Simulation summary

Within DD-r²SCAN, N on O's site next to a vacancy of Al in theta-Al2O3 (space group C2/m) (in its lowest form at each charge) (remark: the supercell may bias an open shell's anisotropy; not checked against measurements) is found to have a lowest of the three principal elastic dipole components, charge +1, Fermi level pinned to the VBM (positive = lattice dilation) of -3.5 eV, a second-largest principal value of the elastic dipole tensor Pij at q = +1 with the Fermi level at the valence band edge (positive sign for expansion) of -1.0 eV and a P_max(q = +1, EF = E_VBM), largest eigenvalue of the elastic dipole tensor (positive = expansion) of 13.7 eV.
Within PBE0-D3(BJ)/SMD//B3LYP-D4, the rupture of the Si–O linkage of Si(OH)2F-OH by the F⁻ anion with water as solvent (3 additional explicit H₂O, etchant at 1 mol L⁻¹, associative reaction path) (remark: this method missed its lab check) is found to have a ΔG‡ at 25 °C (maximum rise in G from the reactants or any prior minimum) of 73.3 kJ/mol and a log10 of the reaction rate per bond in 1/s from the Eyring equation at 25 °C with 1 M etchant of -0.1.